Relaxed structures from a DFT study of InMe3 adsorbed on bare Cu(110)

They can include metastable forms and reference structures, such as a clean host or a free molecule. Learned potentials proposed many of the starting structures, and made any amorphous part.

A slab (C3Cu72H9In), relaxed in r2SCAN+rVV10 with the first 24 atoms held:
85
Lattice="10.07 0 0 0 10.6809 0 0 0 27" pbc="T T F"
Cu 1.259 1.78 5
Cu 3.776 1.78 5
Cu 6.294 1.78 5
Cu 8.811 1.78 5
Cu 1.259 5.34 5
Cu 3.776 5.34 5
Cu 6.294 5.34 5
Cu 8.811 5.34 5
Cu 1.259 8.901 5
Cu 3.776 8.901 5
Cu 6.294 8.901 5
Cu 8.811 8.901 5
Cu 0 0 6.259
Cu 2.518 0 6.259
Cu 5.035 0 6.259
Cu 7.553 0 6.259
Cu 0 3.56 6.259
Cu 2.518 3.56 6.259
Cu 5.035 3.56 6.259
Cu 7.553 3.56 6.259
Cu 0 7.121 6.259
Cu 2.518 7.121 6.259
Cu 5.035 7.121 6.259
Cu 7.553 7.121 6.259
Cu 1.255 1.78 7.526
Cu 3.774 1.78 7.504
Cu 6.297 1.78 7.518
Cu 8.812 1.78 7.527
Cu 1.261 5.339 7.501
Cu 3.779 5.328 7.501
Cu 6.294 5.326 7.505
Cu 8.809 5.333 7.5
Cu 1.261 8.903 7.502
Cu 3.779 8.914 7.501
Cu 6.294 8.915 7.506
Cu 8.809 8.908 7.501
Cu 0 3.562 8.749
Cu 0.003 7.121 8.739
Cu 2.53 7.121 8.738
Cu 5.027 7.121 8.74
Cu 7.551 7.121 8.741
Cu 0 10.679 8.749
Cu 2.514 0.008 8.765
Cu 5.03 0.009 8.797
Cu 7.561 0.008 8.803
Cu 2.514 3.553 8.764
Cu 5.03 3.552 8.797
Cu 7.561 3.553 8.803
Cu 6.294 1.78 10.05
Cu 8.802 5.346 10.035
Cu 1.268 5.361 10.036
Cu 6.296 5.351 10.023
Cu 1.267 8.88 10.037
Cu 6.296 8.89 10.023
Cu 8.801 8.895 10.036
Cu 1.259 1.78 10.096
Cu 3.791 1.78 10.088
Cu 8.801 1.78 10.101
Cu 3.78 5.329 10.052
Cu 3.78 8.912 10.052
Cu 0.009 3.645 11.19
Cu 2.515 3.576 11.193
Cu 2.526 7.121 11.18
Cu 5.035 7.121 11.163
Cu 7.554 7.121 11.175
Cu 10.064 7.121 11.184
Cu 0.007 10.597 11.19
Cu 2.514 10.665 11.193
Cu 5.082 3.583 11.281
Cu 5.081 10.659 11.28
Cu 7.512 3.595 11.355
Cu 7.511 10.647 11.356
In 9.141 1.78 12.74
C 6.267 3.747 13.01
C 6.257 10.5 13.01
H 5.221 4.081 13.194
H 5.221 10.14 13.194
H 6.867 4.571 13.411
H 6.878 9.695 13.416
H 6.375 0.717 13.617
H 6.407 2.858 13.626
C 8.985 1.791 14.898
H 8.367 0.956 15.228
H 8.544 2.731 15.23
H 9.985 1.69 15.318

A slab (C3Cu72H9In), relaxed in r2SCAN+rVV10 with the first 24 atoms held:
85
Lattice="10.07 0 0 0 10.6809 0 0 0 27" pbc="T T F"
Cu 1.259 1.78 5
Cu 3.776 1.78 5
Cu 6.294 1.78 5
Cu 8.811 1.78 5
Cu 1.259 5.34 5
Cu 3.776 5.34 5
Cu 6.294 5.34 5
Cu 8.811 5.34 5
Cu 1.259 8.901 5
Cu 3.776 8.901 5
Cu 6.294 8.901 5
Cu 8.811 8.901 5
Cu 0 0 6.259
Cu 2.518 0 6.259
Cu 5.035 0 6.259
Cu 7.553 0 6.259
Cu 0 3.56 6.259
Cu 2.518 3.56 6.259
Cu 5.035 3.56 6.259
Cu 7.553 3.56 6.259
Cu 0 7.121 6.259
Cu 2.518 7.121 6.259
Cu 5.035 7.121 6.259
Cu 7.553 7.121 6.259
Cu 1.262 1.767 7.501
Cu 3.777 1.766 7.506
Cu 6.291 1.773 7.5
Cu 8.813 1.778 7.502
Cu 6.291 5.348 7.5
Cu 8.813 5.343 7.502
Cu 1.261 5.353 7.501
Cu 3.777 5.355 7.505
Cu 1.256 8.901 7.504
Cu 3.779 8.901 7.519
Cu 6.295 8.901 7.527
Cu 8.807 8.901 7.526
Cu 7.552 0.002 8.749
Cu 0.012 3.561 8.738
Cu 2.51 3.561 8.74
Cu 5.033 3.561 8.741
Cu 7.556 3.561 8.739
Cu 7.553 7.119 8.749
Cu 2.512 7.129 8.796
Cu 5.043 7.128 8.803
Cu 10.066 7.129 8.764
Cu 2.513 10.672 8.798
Cu 5.044 10.673 8.803
Cu 10.066 10.673 8.765
Cu 3.779 1.792 10.023
Cu 6.284 1.786 10.035
Cu 8.821 1.801 10.036
Cu 3.779 5.33 10.023
Cu 6.284 5.336 10.036
Cu 8.82 5.32 10.037
Cu 3.777 8.901 10.05
Cu 1.263 1.769 10.053
Cu 1.262 5.352 10.051
Cu 1.274 8.901 10.087
Cu 6.283 8.901 10.101
Cu 8.812 8.901 10.096
Cu 10.068 0.016 11.193
Cu 7.561 0.085 11.189
Cu 0.008 3.561 11.18
Cu 2.517 3.561 11.163
Cu 5.037 3.561 11.175
Cu 7.546 3.561 11.183
Cu 7.56 7.037 11.191
Cu 10.067 7.105 11.192
Cu 2.564 0.022 11.282
Cu 2.563 7.098 11.279
Cu 4.995 0.036 11.354
Cu 4.994 7.087 11.356
In 6.622 8.902 12.739
C 3.753 0.193 13.01
C 3.736 6.947 13.009
H 2.7 0.506 13.193
H 2.708 6.567 13.196
H 4.337 1.03 13.406
H 4.373 6.156 13.421
H 3.838 7.851 13.61
H 3.909 9.991 13.633
C 6.465 8.922 14.896
H 5.765 8.155 15.224
H 6.122 9.902 15.229
H 7.448 8.717 15.319

A slab (C3Cu72H9In), relaxed in r2SCAN+rVV10 with the first 24 atoms held:
85
Lattice="10.07 0 0 0 10.6809 0 0 0 27" pbc="T T F"
Cu 1.259 1.78 5
Cu 3.776 1.78 5
Cu 6.294 1.78 5
Cu 8.811 1.78 5
Cu 1.259 5.34 5
Cu 3.776 5.34 5
Cu 6.294 5.34 5
Cu 8.811 5.34 5
Cu 1.259 8.901 5
Cu 3.776 8.901 5
Cu 6.294 8.901 5
Cu 8.811 8.901 5
Cu 0 0 6.259
Cu 2.518 0 6.259
Cu 5.035 0 6.259
Cu 7.553 0 6.259
Cu 0 3.56 6.259
Cu 2.518 3.56 6.259
Cu 5.035 3.56 6.259
Cu 7.553 3.56 6.259
Cu 0 7.121 6.259
Cu 2.518 7.121 6.259
Cu 5.035 7.121 6.259
Cu 7.553 7.121 6.259
Cu 1.262 1.792 7.52
Cu 3.776 1.791 7.531
Cu 6.291 1.792 7.52
Cu 8.812 1.786 7.504
Cu 1.259 5.328 7.502
Cu 3.776 5.328 7.502
Cu 6.294 5.328 7.502
Cu 8.812 5.328 7.496
Cu 1.259 8.905 7.504
Cu 3.776 8.904 7.501
Cu 6.294 8.905 7.504
Cu 8.812 8.911 7.505
Cu 2.516 7.111 8.74
Cu 5.037 7.111 8.741
Cu 7.561 7.123 8.738
Cu 10.062 7.123 8.738
Cu 0.001 0.01 8.761
Cu 2.522 0.009 8.753
Cu 5.03 0.009 8.753
Cu 7.552 0.01 8.762
Cu 2.519 3.562 8.801
Cu 5.034 3.562 8.801
Cu 7.555 3.557 8.794
Cu 10.068 3.557 8.794
Cu 8.811 5.332 10.045
Cu 1.259 5.366 10.018
Cu 6.294 5.366 10.018
Cu 1.256 8.897 10.041
Cu 3.776 8.877 10.013
Cu 6.297 8.897 10.041
Cu 8.811 8.91 10.048
Cu 1.258 1.763 10.063
Cu 3.776 1.825 10.104
Cu 6.295 1.763 10.063
Cu 8.811 1.806 10.081
Cu 3.776 5.319 10.065
Cu 2.522 7.133 11.178
Cu 5.031 7.133 11.178
Cu 7.556 7.135 11.17
Cu 10.067 7.135 11.169
Cu 2.525 10.613 11.205
Cu 5.027 10.613 11.205
Cu 0.003 10.667 11.198
Cu 7.55 10.667 11.198
Cu 0.037 3.586 11.263
Cu 2.454 3.611 11.348
Cu 5.099 3.611 11.349
Cu 7.515 3.586 11.264
In 3.776 1.687 12.743
C 1.192 3.773 13.008
C 6.361 3.772 13.009
H 0.181 4.212 13.154
H 7.372 4.212 13.155
H 1.855 4.541 13.421
H 5.697 4.538 13.423
H 1.23 2.882 13.636
H 6.324 2.879 13.635
C 3.776 1.933 14.891
H 3.772 2.995 15.134
H 2.889 1.458 15.31
H 4.665 1.463 15.31

A slab (C3Cu72H9In), relaxed in r2SCAN+rVV10 with the first 24 atoms held:
85
Lattice="10.07 0 0 0 10.6809 0 0 0 27" pbc="T T F"
Cu 1.259 1.78 5
Cu 3.776 1.78 5
Cu 6.294 1.78 5
Cu 8.811 1.78 5
Cu 1.259 5.34 5
Cu 3.776 5.34 5
Cu 6.294 5.34 5
Cu 8.811 5.34 5
Cu 1.259 8.901 5
Cu 3.776 8.901 5
Cu 6.294 8.901 5
Cu 8.811 8.901 5
Cu 0 0 6.259
Cu 2.518 0 6.259
Cu 5.035 0 6.259
Cu 7.553 0 6.259
Cu 0 3.56 6.259
Cu 2.518 3.56 6.259
Cu 5.035 3.56 6.259
Cu 7.553 3.56 6.259
Cu 0 7.121 6.259
Cu 2.518 7.121 6.259
Cu 5.035 7.121 6.259
Cu 7.553 7.121 6.259
Cu 1.259 1.792 7.502
Cu 3.776 1.792 7.503
Cu 6.294 1.792 7.502
Cu 8.812 1.793 7.496
Cu 1.262 5.329 7.519
Cu 3.776 5.33 7.531
Cu 6.291 5.329 7.519
Cu 8.812 5.335 7.504
Cu 1.259 8.897 7.504
Cu 3.776 8.897 7.501
Cu 6.294 8.897 7.504
Cu 8.812 8.891 7.505
Cu 2.516 0.01 8.741
Cu 5.037 0.01 8.741
Cu 7.561 10.678 8.738
Cu 10.062 10.678 8.738
Cu 2.519 3.559 8.801
Cu 5.034 3.559 8.801
Cu 7.555 3.563 8.794
Cu 10.068 3.563 8.794
Cu 0.001 7.111 8.761
Cu 2.522 7.112 8.753
Cu 5.03 7.112 8.753
Cu 7.552 7.111 8.761
Cu 1.259 1.754 10.018
Cu 6.294 1.754 10.018
Cu 8.811 1.788 10.045
Cu 1.256 8.904 10.041
Cu 3.776 8.924 10.013
Cu 6.297 8.904 10.041
Cu 8.811 8.892 10.048
Cu 3.776 1.802 10.065
Cu 3.776 5.295 10.104
Cu 8.811 5.315 10.081
Cu 1.258 5.358 10.063
Cu 6.295 5.358 10.063
Cu 0.003 7.135 11.198
Cu 7.55 7.135 11.198
Cu 2.525 7.189 11.205
Cu 5.027 7.189 11.205
Cu 2.522 10.668 11.178
Cu 5.031 10.668 11.179
Cu 7.556 10.667 11.17
Cu 10.067 10.667 11.17
Cu 0.037 3.535 11.263
Cu 2.454 3.51 11.348
Cu 5.099 3.51 11.348
Cu 7.515 3.535 11.264
In 3.776 5.434 12.743
C 1.192 3.347 13.008
C 6.361 3.349 13.009
H 0.18 2.909 13.154
H 7.371 2.906 13.155
H 1.854 2.578 13.421
H 5.694 2.585 13.423
H 1.231 4.238 13.636
H 6.326 4.242 13.635
C 3.776 5.188 14.891
H 3.758 4.127 15.135
H 4.672 5.646 15.309
H 2.896 5.676 15.311

A slab (C3Cu72H9In), relaxed in r2SCAN+rVV10 with the first 24 atoms held:
85
Lattice="10.07 0 0 0 10.6809 0 0 0 27" pbc="T T F"
Cu 1.259 1.78 5
Cu 3.776 1.78 5
Cu 6.294 1.78 5
Cu 8.811 1.78 5
Cu 1.259 5.34 5
Cu 3.776 5.34 5
Cu 6.294 5.34 5
Cu 8.811 5.34 5
Cu 1.259 8.901 5
Cu 3.776 8.901 5
Cu 6.294 8.901 5
Cu 8.811 8.901 5
Cu 0 0 6.259
Cu 2.518 0 6.259
Cu 5.035 0 6.259
Cu 7.553 0 6.259
Cu 0 3.56 6.259
Cu 2.518 3.56 6.259
Cu 5.035 3.56 6.259
Cu 7.553 3.56 6.259
Cu 0 7.121 6.259
Cu 2.518 7.121 6.259
Cu 5.035 7.121 6.259
Cu 7.553 7.121 6.259
Cu 1.259 1.784 7.504
Cu 3.776 1.784 7.501
Cu 6.294 1.784 7.504
Cu 8.812 1.79 7.505
Cu 8.812 5.347 7.504
Cu 1.262 5.352 7.519
Cu 3.776 5.351 7.531
Cu 6.291 5.352 7.519
Cu 1.259 8.889 7.502
Cu 3.776 8.889 7.503
Cu 6.294 8.889 7.502
Cu 8.812 8.888 7.496
Cu 7.561 0.003 8.738
Cu 10.062 0.003 8.738
Cu 2.516 10.671 8.741
Cu 5.037 10.671 8.741
Cu 0.001 3.571 8.761
Cu 2.523 3.569 8.753
Cu 5.03 3.569 8.753
Cu 7.552 3.571 8.761
Cu 2.519 7.122 8.801
Cu 5.034 7.122 8.801
Cu 7.555 7.117 8.795
Cu 10.068 7.117 8.794
Cu 1.256 1.777 10.041
Cu 3.776 1.756 10.012
Cu 6.297 1.776 10.041
Cu 8.812 1.79 10.048
Cu 1.259 8.927 10.018
Cu 6.294 8.927 10.018
Cu 8.812 8.893 10.045
Cu 1.258 5.323 10.063
Cu 6.295 5.323 10.063
Cu 3.777 5.385 10.104
Cu 8.811 5.366 10.081
Cu 3.776 8.879 10.065
Cu 2.522 0.013 11.178
Cu 5.031 0.013 11.179
Cu 7.556 0.014 11.17
Cu 10.067 0.014 11.17
Cu 0.003 3.546 11.198
Cu 2.525 3.492 11.205
Cu 5.027 3.492 11.205
Cu 7.55 3.546 11.198
Cu 0.037 7.146 11.264
Cu 7.515 7.146 11.264
Cu 2.454 7.17 11.349
Cu 5.099 7.171 11.349
In 3.776 5.246 12.743
C 1.193 7.333 13.009
C 6.36 7.334 13.009
H 0.18 7.77 13.153
H 7.372 7.771 13.155
H 1.853 8.102 13.423
H 5.699 8.104 13.422
H 1.232 6.442 13.636
H 6.32 6.444 13.637
C 3.78 5.491 14.891
H 3.788 6.553 15.135
H 2.89 5.024 15.311
H 4.666 5.012 15.309

A slab (C3Cu72H9In), relaxed in r2SCAN+rVV10 with the first 24 atoms held:
85
Lattice="10.07 0 0 0 10.6809 0 0 0 27" pbc="T T F"
Cu 1.259 1.78 5
Cu 3.776 1.78 5
Cu 6.294 1.78 5
Cu 8.811 1.78 5
Cu 1.259 5.34 5
Cu 3.776 5.34 5
Cu 6.294 5.34 5
Cu 8.811 5.34 5
Cu 1.259 8.901 5
Cu 3.776 8.901 5
Cu 6.294 8.901 5
Cu 8.811 8.901 5
Cu 0 0 6.259
Cu 2.518 0 6.259
Cu 5.035 0 6.259
Cu 7.553 0 6.259
Cu 0 3.56 6.259
Cu 2.518 3.56 6.259
Cu 5.035 3.56 6.259
Cu 7.553 3.56 6.259
Cu 0 7.121 6.259
Cu 2.518 7.121 6.259
Cu 5.035 7.121 6.259
Cu 7.553 7.121 6.259
Cu 1.26 1.779 7.502
Cu 3.779 1.783 7.503
Cu 6.294 1.766 7.505
Cu 8.81 1.777 7.502
Cu 1.258 5.34 7.498
Cu 3.778 5.336 7.507
Cu 8.809 5.342 7.508
Cu 6.295 5.351 7.501
Cu 1.261 8.902 7.536
Cu 3.774 8.902 7.51
Cu 6.292 8.907 7.515
Cu 8.813 8.902 7.513
Cu 7.544 3.561 8.744
Cu 10.065 3.56 8.746
Cu 2.519 0.003 8.759
Cu 10.068 0.004 8.757
Cu 2.52 3.56 8.772
Cu 5.044 3.564 8.776
Cu 0 7.117 8.757
Cu 2.513 7.118 8.757
Cu 5.031 7.127 8.763
Cu 7.561 7.125 8.764
Cu 5.029 10.673 8.791
Cu 7.561 10.676 8.797
Cu 1.267 1.817 10.037
Cu 3.787 1.76 10.024
Cu 6.286 1.806 10.033
Cu 8.798 1.777 10.045
Cu 1.269 5.301 10.048
Cu 3.774 5.348 10.025
Cu 8.817 5.334 10.043
Cu 6.287 5.331 10.057
Cu 1.248 8.9 10.072
Cu 3.781 8.916 10.088
Cu 6.303 8.887 10.051
Cu 8.809 8.916 10.105
Cu 2.518 0.043 11.206
Cu 10.064 0.068 11.211
Cu 0.004 3.552 11.185
Cu 7.554 3.572 11.169
Cu 0.004 7.061 11.218
Cu 2.518 7.087 11.214
Cu 5.031 7.108 11.191
Cu 7.56 7.092 11.196
Cu 5.078 0.008 11.293
Cu 7.502 0.028 11.294
Cu 2.58 3.545 11.291
Cu 4.991 3.573 11.27
In 1.242 8.898 12.724
C 6.226 0.05 12.983
C 3.759 3.511 12.975
H 7.288 0.182 13.28
H 4.829 3.563 13.268
H 5.711 0.909 13.424
H 3.379 2.584 13.413
H 3.296 4.379 13.452
H 5.896 9.805 13.459
C 1.19 9.004 14.887
H 0.16 8.872 15.218
H 1.559 9.973 15.218
H 1.809 8.21 15.305

A slab (C3Cu72H9In), relaxed in rev-vdW-DF2 with the first 24 atoms held:
85
Lattice="10.204 0 0 0 10.8229 0 0 0 27.3591" pbc="T T F"
Cu 1.276 1.804 5.066
Cu 3.826 1.804 5.066
Cu 6.378 1.804 5.066
Cu 8.928 1.804 5.066
Cu 1.276 5.411 5.066
Cu 3.826 5.411 5.066
Cu 6.378 5.411 5.066
Cu 8.928 5.411 5.066
Cu 1.276 9.019 5.066
Cu 3.826 9.019 5.066
Cu 6.378 9.019 5.066
Cu 8.928 9.019 5.066
Cu 0 0 6.342
Cu 2.551 0 6.342
Cu 5.102 0 6.342
Cu 7.653 0 6.342
Cu 0 3.607 6.342
Cu 2.551 3.607 6.342
Cu 5.102 3.607 6.342
Cu 7.653 3.607 6.342
Cu 0 7.216 6.342
Cu 2.551 7.216 6.342
Cu 5.102 7.216 6.342
Cu 7.653 7.216 6.342
Cu 1.276 1.803 7.604
Cu 3.829 1.807 7.603
Cu 6.378 1.791 7.605
Cu 8.927 1.801 7.604
Cu 1.274 5.41 7.6
Cu 3.828 5.407 7.606
Cu 6.379 5.42 7.602
Cu 8.926 5.413 7.609
Cu 1.277 9.02 7.635
Cu 3.824 9.02 7.61
Cu 6.376 9.026 7.614
Cu 8.93 9.021 7.613
Cu 2.553 0.002 8.871
Cu 10.201 0.004 8.872
Cu 2.554 3.607 8.89
Cu 5.109 3.612 8.891
Cu 7.647 3.609 8.859
Cu 10.2 3.607 8.863
Cu 0 7.212 8.872
Cu 2.546 7.213 8.87
Cu 5.099 7.221 8.875
Cu 7.662 7.218 8.877
Cu 5.099 10.815 8.904
Cu 7.661 10.819 8.911
Cu 1.285 1.84 10.173
Cu 3.839 1.779 10.155
Cu 6.369 1.834 10.164
Cu 8.916 1.797 10.183
Cu 1.287 5.373 10.184
Cu 3.823 5.422 10.156
Cu 6.37 5.4 10.192
Cu 8.936 5.407 10.18
Cu 1.266 9.018 10.199
Cu 3.835 9.036 10.216
Cu 6.386 9.003 10.179
Cu 8.922 9.035 10.233
Cu 0.006 3.599 11.336
Cu 7.653 3.618 11.319
Cu 5.098 7.204 11.34
Cu 7.66 7.189 11.346
Cu 2.556 0.038 11.352
Cu 5.151 0.006 11.44
Cu 7.596 0.026 11.44
Cu 10.197 0.06 11.36
Cu 2.617 3.591 11.44
Cu 5.053 3.619 11.416
Cu 0.003 7.164 11.368
Cu 2.555 7.185 11.362
In 1.266 9.017 12.889
C 6.302 0.03 13.149
C 3.805 3.558 13.138
H 4.881 3.592 13.436
H 7.366 0.181 13.451
H 5.764 0.881 13.595
H 3.406 2.63 13.574
H 3.35 4.44 13.615
H 5.985 9.908 13.612
C 1.268 9.127 15.071
H 2.307 9.194 15.417
H 0.712 10.018 15.386
H 0.797 8.223 15.477

A slab (C3Cu72H9In), relaxed in vdW-DF2 with the first 24 atoms held:
85
Lattice="10.6168 0 0 0 11.2608 0 0 0 28.4661" pbc="T T F"
Cu 1.327 1.877 5.271
Cu 3.981 1.877 5.271
Cu 6.636 1.877 5.271
Cu 9.289 1.877 5.271
Cu 1.327 5.63 5.271
Cu 3.981 5.63 5.271
Cu 6.636 5.63 5.271
Cu 9.289 5.63 5.271
Cu 1.327 9.384 5.271
Cu 3.981 9.384 5.271
Cu 6.636 9.384 5.271
Cu 9.289 9.384 5.271
Cu 0 0 6.599
Cu 2.655 0 6.599
Cu 5.308 0 6.599
Cu 7.963 0 6.599
Cu 0 3.753 6.599
Cu 2.655 3.753 6.599
Cu 5.308 3.753 6.599
Cu 7.963 3.753 6.599
Cu 0 7.508 6.599
Cu 2.655 7.508 6.599
Cu 5.308 7.508 6.599
Cu 7.963 7.508 6.599
Cu 1.329 1.881 7.922
Cu 3.985 1.884 7.912
Cu 6.635 1.865 7.913
Cu 9.289 1.875 7.921
Cu 1.326 5.626 7.916
Cu 3.981 5.62 7.915
Cu 6.638 5.635 7.915
Cu 9.29 5.63 7.923
Cu 1.327 9.384 7.943
Cu 3.98 9.386 7.917
Cu 6.636 9.393 7.92
Cu 9.291 9.387 7.923
Cu 2.657 0.003 9.218
Cu 10.614 0.008 9.224
Cu 7.962 3.758 9.209
Cu 10.615 3.753 9.221
Cu 2.647 7.503 9.22
Cu 5.307 7.509 9.216
Cu 7.974 7.501 9.222
Cu 10.616 7.501 9.226
Cu 7.968 0.002 9.266
Cu 2.655 3.753 9.266
Cu 5.31 3.761 9.252
Cu 5.311 11.254 9.266
Cu 3.995 1.829 10.569
Cu 1.342 1.911 10.617
Cu 6.623 1.922 10.578
Cu 9.278 1.857 10.629
Cu 1.345 5.593 10.634
Cu 6.623 5.609 10.634
Cu 9.304 5.631 10.621
Cu 3.973 5.654 10.573
Cu 1.316 9.383 10.593
Cu 4.01 9.411 10.63
Cu 6.646 9.36 10.582
Cu 9.267 9.407 10.651
Cu 2.664 0.019 11.797
Cu 10.604 0.038 11.816
Cu 0.007 3.741 11.779
Cu 7.964 3.759 11.758
Cu 2.669 7.5 11.81
Cu 5.308 7.5 11.774
Cu 7.965 7.485 11.782
Cu 10.616 7.48 11.819
Cu 5.379 0.007 11.909
Cu 7.896 0.024 11.872
Cu 2.743 3.73 11.911
Cu 5.247 3.76 11.858
In 1.329 9.381 13.411
C 6.46 0.035 13.707
C 3.914 3.698 13.688
H 7.524 0.141 13.972
H 4.981 3.68 13.967
H 5.953 0.898 14.148
H 3.473 2.792 14.108
H 3.49 4.591 14.15
H 6.112 10.366 14.159
C 1.375 9.48 15.656
H 2.417 9.504 15.971
H 0.862 10.386 15.974
H 0.877 8.597 16.053
